First-principles data

| Formula | Symmetry | Case | Functional | Remark | Result |
|---|---|---|---|---|---|
| AlPdLu | P-62m | - | DFT-PBEsol | not checked against measurements; the lattice has imaginary phonons at 295 K in one or more functionals | a-axis Drude plasma energy squared 13.5 eV²; cc component of the squared intraband plasma frequency, (ħω_p,cc)² 33.0 eV² |
| F-covered Si0.5Ge0.5(100) surface (2×1, 1 F on each dimer atom) | - | etch step (*Si)2SiF2 + HF(g) → (*Si)SiF3 + *SiH (HF breaking the Si-Si back bond; once the site has reacted with 1 F2), at the Si that starts bonded to F at 1.59, F at 1.59, Si at 2.33 and Si at 2.34 Å, whose 2.34 Å bond breaks, 1.22 nm² cell | RPBE//r2SCAN+rVV10 | r2SCAN+rVV10 missed its lab check on barriers; one random arrangement of the alloy | Ea (from the adsorbed state) 1.49 eV; saddle-point energy relative to the separated-reactant asymptote 1.47 eV; reverse barrier 2.24 eV |
| Al0.67Sc0.33N with 2.08% cation-site Gd doping in the layered-hexagonal (h-BN-type) phase, layers held planar | - | stress-free, one quasi-random Al31Sc16GdN48 cell | DFT-PBEsol | not checked against measurements | energy relative to the wurtzite phase 48.4 meV per formula unit |
| a-Si3N4 with 4.3 NH2/nm² and 4.3 NH/nm² | - | methoxo(methyl)bis(methylcyclopentadienyl)hafnium adsorbed on a full inhibitor layer of acetic acid (bound by AcOH + NH2* → C2H3O2* + NH3; 4.3 per nm²), 1.16 nm² cell | transition-state theory on r2SCAN+rVV10 | not checked against measurements; one patch of a glass that a learned potential made; the slab has a lower form; with estimated vibrations | Arrhenius desorption activation energy of the intact molecule at 250 °C 0.74 eV; base-10 logarithm of the Arrhenius A factor for non-dissociative desorption in s⁻¹ at 250 °C 18.8; common logarithm of k_des in s⁻¹ for the molecularly adsorbed species leaving intact at 150 °C 9.9; common logarithm of k_des in s⁻¹ for the molecularly adsorbed species leaving intact at 250 °C 11.6; common logarithm of k_des in s⁻¹ for the molecularly adsorbed species leaving intact at 350 °C 12.7 |
| ferroelectric orthorhombic hafnium oxide | - | sulfur-for-oxygen substitution (S(O)), on the 4a site with 3 Hf + 1 O neighbours at a mean 2.21 Å, with the pure elements as reservoirs | hybrid DFT (HSE06) | not checked against measurements | defect formation energy E^f for a mid-gap Fermi level 5.11 eV; preferred defect charge q with the electron chemical potential at mid-gap 0.00 e; formation energy at the VBM for charge state +4 -1.33 eV; formation energy at the VBM for charge state +2 1.29 eV; formation energy at the VBM for charge state 0 5.11 eV |
| wet-etch step in which aqueous HF2⁻ breaks the Si-Ge bond of Si(OSiH3)2(GeH3)-GeH3 (cluster model for SiGe with native oxide on top) | - | 3 further explicit waters, etchant at 1 mol/L, associative path | r2SCAN-D4/SMD//B3LYP-D4 | this method missed its lab check | Gibbs free energy of the reactant complex relative to the separated reactants at 25 °C 30.0 kJ mol⁻¹; first transition-state free energy referenced to the reactants at infinite separation (silicon–fluorine bond formation, 25 °C) 42.9 kJ mol⁻¹; Gibbs energy change from the separated reactants to the first intermediate (adduct) at 25 °C 31.4 kJ mol⁻¹; relative free energy of TS2 at 25 °C (Si-Ge cleavage, separated reactants taken as zero) 42.2 kJ mol⁻¹; free energy of intermediate 2, with the bond cleaved and a new group on the centre, relative to the isolated reactants at 25 °C 20.5 kJ mol⁻¹; Gibbs energy ΔG of transition state 3 (hydrogen transfer step) with respect to infinitely separated reactants at 25 °C 38.3 kJ mol⁻¹ |
| clean W(110) | - | reaction [C2H3O2]* + Mo(C6H6)2 → [C2H3O2]Mo(C6H6)* + C6H6 at a full inhibitor layer of acetic acid (bound by AcOH → C2H3O2* + ½ H2; 7.4 per nm²), 1.48 nm² cell, gas at 10 Pa | transition-state theory on optB88-vdW//r2SCAN+rVV10 | not checked against measurements; a lower path may exist; a structure isn't fully relaxed; from a constrained structure, not a true saddle; with estimated vibrations | log10 of the probability of reaction per gas-surface collision at 250 °C -21.2 |
| gas-phase reaction CoCp2 + Si(OH)4 → Co(OSi(OH)3)Cp + CpH | - | second reactant: a molecular model of a silanol, in a model with no Si-H; surface modeled: silica | ωB97X-D3(BJ) | - | activation entropy at 298 K and 1 bar relative to the separated reactants on the doublet surface -177.0 J/(mol K); ZPE correction to the doublet barrier height measured from the isolated reactants -4.4 kJ mol⁻¹ |
| gas-phase dissociation NiCl2(py) → NiCl2 + pyridine | - | py: pyridine | r2SCAN-D4//ωB97X-D3(BJ) | not checked against measurements | ΔE_diss(0 K) 1.37 eV |
| transformation of HF plus Si(NH2)3(CH2SiH3) into SiH3(CH3) plus SiF(NH2)3 under aqueous conditions | - | undissociated molecules at 1 mol/L in pure water, no explicit solvent | DLPNO-CCSD(T)/CBS//B3LYP-D4 plus ωB97M-V/SMD solvation | checked against only a few measurements; the continuum hydrates HF too weakly | free energy of reaction ΔGr (T = 25 °C) -145.9 kJ mol⁻¹ |
| polar orthorhombic (Pca21) ZrO2 with Mg on 3.12% of the cation sites and compensating vacancies on 1.56% of the O sites | - | (111) film at -2% biaxial strain, one quasi-random Zr31MgO63 cell, uniform polarization reversal through the tetragonal structure | r2SCAN+rVV10 | this method missed its lab check; probably an upper bound; real films switch at far lower fields | intrinsic switching field from the maximum slope of the energy path, forward 7.5 MV/cm; intrinsic coercive field from the maximum slope of the switching path, backward 5.6 MV/cm |
| gas-phase dissociative electron attachment e⁻ + ScCp2 → ScCp + Cp⁻ | - | - | PBE0-D3(BJ)//ωB97X-D3(BJ) | not checked against measurements | thermochemical threshold at 0 K 2.68 eV |